Calculated properties

Compound; Symmetry; System; Functional; Remark; Result
TiMn₂; Fd3̄m; Mg(Mn) defect, 1 of 16 replaced; PBEsol; -; "N(E) within ~0.4 eV of E_F 1.201 states/eV per atom; spin polarization ratio near the Fermi energy 7.71 %; net μ_spin per cell 3.418 Bohr magnetons; highest spin moment of any atom 0.360 Bohr magnetons"
NaCl-type scandium monosulfide; -; Ge(Sc) defect, 1 of 16 replaced; PET-MAD-S 1.6 (machine-learned potential); -; energy of substitution 4.38 eV
ZrMoSi; Pnma; (100) surface, 10.4 Å film; HSE06; -; N(E) within ~0.2 eV of E_F 0.465 states/eV per atom
Y₃Cu₂Au; P4/mmm; -; r²SCAN; -; "N(E) within ~0.4 eV of E_F 0.611 states/eV per atom; E_Hill 88.31 GPa; single-crystal elastic constant C11 119.6 GPa; single-crystal elastic constant C12 59.75 GPa; single-crystal elastic constant C13 59.71 GPa; single-crystal elastic constant C33 126.2 GPa"
YZnIn₂; P4/mmm; Y(In)× defect, calculated in a cell of 32 atoms; PBEsol; -; N(E) within ~0.4 eV of E_F 0.436 states/eV per atom
Ti₄CuGa₅; P4/m; (110) facet, 4.4 Å thick film; PBEsol; -; E_surf 2.18 J/m^2
LiTi₃O₆; R3; Vac(Li)× defect, calculated in a cell of 40 atoms; PBEsol; -; "N(E) within ~0.4 eV of E_F 0.439 states/eV per atom; spin polarization ratio near the Fermi energy 24.61 %; net μ_spin per cell 2.819 Bohr magnetons; highest spin moment of any atom 0.238 Bohr magnetons"
K₈Na₃Tl₁₃; R3̄m; Na(Tl)× defect (next to 5 K, 1 Na and 6 Tl), 24-atom cell, μ_i = μ_i(pure element); HSE06; doubtful: it includes the strain energy of another functional's geometry; defect formation energy 0.67 eV